Calculations on GaBPAs in Pmm2 with PET-MAD-S 1.6 (machine-learned potential) yield a min. optical phonon freq. at Γ (imag. as negative) of 142.0 cm^-1. Calculations on SrCd2As2 in P-3m1 (uniaxial [0001] strain of +0.8%) with DFT-PBEsol yield a min. optical phonon freq. at Γ (imag. as negative) of 61.04 cm^-1. Calculations on Ge4Sn2Te3Se3 in C2/m with PET-OMat-S (machine-learned potential) yield a min. optical phonon freq. at Γ (imag. as negative) of -70.05 cm^-1. With DFT-PBEsol, we obtain for Cr2ZnN in P63/mmc a min. optical phonon freq. at Γ (imag. as negative) of 86.88 cm^-1. With MACE-MPA-0 (machine-learned potential), we obtain for Sc3Al2Ga2N7 in R3m a min. optical phonon freq. at Γ (imag. as negative) of 72.77 cm^-1. Calculations on CrWPt6 in P-6m2 with DFT-PBEsol yield a min. optical phonon freq. at Γ (imag. as negative) of 61.13 cm^-1. Calculations on Ba4CuAuSb2 in P4/mmm with PET-OMat-S (machine-learned potential) yield a min. optical phonon freq. at Γ (imag. as negative) of 32.88 cm^-1. With PET-OMat-S (machine-learned potential), we obtain for LiSeAsTe in Cm a min. optical phonon freq. at Γ (imag. as negative) of 28.74 cm^-1.